DFT results

ThSiTe [I4/mmm] by r2SCAN+rVV10 -> atomic volume 26.6 A^3/atom
K4Ra2SnAs4 [Cc], species: O2, start: crystal by r2SCAN meta-GGA -> energy released on O2 uptake 6.61 eV per molecule, relative mass taken up as O2 in the first step 6.2 %
TlH2PO4 (thallous dihydrogen phosphate) [P1, triclinic] by optB86b-vdW -> magnetization M 0.00 μ_B/atom
NaOH (caustic soda) [R3m, rhombohedral] by r2SCAN+D3 -> theoretical density 2.32 g cm⁻³, energy relative to the most stable decomposition products 47 meV per atom [experiment: NaOH (Cmcm): density = 2.03 g/cm³]